Simulation summary

Crystal  System  Method  Remark  Principal ²⁷Al hyperfine value (smallest in size) [MHz]  Principal ²⁷Al hyperfine value (middle in size) [MHz]  Principal ²⁷Al hyperfine value (largest in size) [MHz]
2H-AlN  Ga_{Al}-Ge_{Al} associate, charge 0, spin 1/2, about Cs symmetry, nucleus: Al with 4 N at 1.86 to 1.89 Å, 3.19 Å from the atom with the most spin  HSE06  this charge is never the stable one; the isotropic part lacks core polarization  19.4  19.6  25.7